When CoFe2Hf3 (space group No. 123) is calculated with r2SCAN meta-GGA, the DOS at EF with SOC is 0.44 per eV per atom and the spin-orbit-corrected cohesive energy E_coh is 5.55 eV per atom. We ran r2SCAN meta-GGA on Sn2Ga3Mg8 (space group No. 65) and found that its DOS at EF with SOC is 0.26 per eV per atom. We ran r2SCAN meta-GGA on Ir6TaTi5 (space group No. 71) and found that its DOS at EF with SOC is 0.58 per eV per atom and its spin-orbit-corrected cohesive energy E_coh is 6.67 eV per atom. We ran r2SCAN meta-GGA on Sc4Pt2Al (space group R-3m) and found that its DOS at EF with SOC is 0.67 per eV per atom and its spin-orbit-corrected cohesive energy E_coh is 5.22 eV per atom. We ran r2SCAN meta-GGA on HfFe4Ge6 (space group I-42m) and found that its DOS at EF with SOC is 0.06 per eV per atom. We ran r2SCAN meta-GGA on GaHfS (space group P4/nmm) and found that its DOS at EF with SOC is 0.36 per eV per atom. We ran r2SCAN meta-GGA on PtPdV2 (space group No. 65) and found that its DOS at EF with SOC is 0.91 per eV per atom. When Bi3Pd2Sr2 (space group No. 63) is calculated with r2SCAN+rVV10, the DOS at EF with SOC is 0.39 per eV per atom. We ran r2SCAN meta-GGA on Ti2TaNi2Al5 (space group P4/mbm) and found that its DOS at EF with SOC is 0.65 per eV per atom and its spin-orbit-corrected cohesive energy E_coh is 4.85 eV per atom. When AuIrV6 (space group No. 200) is calculated with r2SCAN meta-GGA, the DOS at EF with SOC is 1.08 per eV per atom. We ran r2SCAN meta-GGA on Ni3SnSe4 (space group C2) and found that its DOS at EF with SOC is 0.35 per eV per atom. We ran r2SCAN+rVV10 on AuK7H5 (space group No. 63) and found that its DOS at EF with SOC is 0.30 per eV per atom. When VW3Mo6 (space group P21/m) is calculated with r2SCAN meta-GGA, the DOS at EF with SOC is 0.49 per eV per atom. When Bi6PtPd2 (space group No. 162) is calculated with r2SCAN+rVV10, the DOS at EF with SOC is 0.47 per eV per atom. We ran r2SCAN meta-GGA on Sc6MnPt5 (space group Immm) and found that its DOS at EF with SOC is 0.50 per eV per atom and its spin-orbit-corrected cohesive energy E_coh is 5.52 eV per atom. When Sn4Au3MgSr2 (space group No. 115) is calculated with r2SCAN meta-GGA, the DOS at EF with SOC is 0.35 per eV per atom. We ran r2SCAN+rVV10 on AgTeSe3 (space group C2/m) and found that its DOS at EF with SOC is 0.26 per eV per atom. We ran r2SCAN meta-GGA on Al5NbHf6 (space group No. 65) and found that its DOS at EF with SOC is 0.63 per eV per atom and its spin-orbit-corrected cohesive energy E_coh is 5.37 eV per atom. When Pb3InZr5 (space group No. 193) is calculated with r2SCAN meta-GGA, the DOS at EF with SOC is 0.58 per eV per atom. When IrNdBa2O6 (space group No. 225) is calculated with r2SCAN meta-GGA (remark: 4f levels left out), the DOS at EF with SOC is 0.35 per eV per atom. We ran r2SCAN meta-GGA on Sn7Ag2Sr3 (space group No. 10) and found that its DOS at EF with SOC is 0.33 per eV per atom. We ran r2SCAN+rVV10 on Bi2Sr (space group No. 11) and found that its DOS at EF with SOC is 0.32 per eV per atom. When Pt2Ca2Sr (space group No. 127) is calculated with r2SCAN meta-GGA, the DOS at EF with SOC is 0.20 per eV per atom. We ran r2SCAN meta-GGA on AlZnIrLa (space group No. 160) and found that its DOS at EF with SOC is 0.52 per eV per atom and its spin-orbit-corrected cohesive energy E_coh is 4.51 eV per atom. We ran r2SCAN meta-GGA on Ir6Ag4O19 (space group No. 44) and found that its DOS at EF with SOC is 0.58 per eV per atom. When SrPdAuGa2 (space group P4/nmm) is calculated with r2SCAN meta-GGA, the DOS at EF with SOC is 0.38 per eV per atom. We ran r2SCAN meta-GGA on Sn2CdNa6 (space group No. 12) and found that its DOS at EF with SOC is 0.05 per eV per atom. When Pd8Pt2Al (space group C2/m) is calculated with r2SCAN meta-GGA, the DOS at EF with SOC is 1.15 per eV per atom. We ran r2SCAN meta-GGA on ZnPtZr6 (space group No. 139) and found that its DOS at EF with SOC is 0.73 per eV per atom and its spin-orbit-corrected cohesive energy E_coh is 5.35 eV per atom. We ran r2SCAN meta-GGA on Hf3GeN (space group Cmcm) and found that its DOS at EF with SOC is 0.40 per eV per atom. When AlW2TiC2 (space group No. 194) is calculated with r2SCAN meta-GGA, the DOS at EF with SOC is 0.48 per eV per atom and the spin-orbit-corrected cohesive energy E_coh is 6.86 eV per atom. When ScLaTe2 (space group No. 160) is calculated with r2SCAN+rVV10, the DOS at EF with SOC is 0.44 per eV per atom.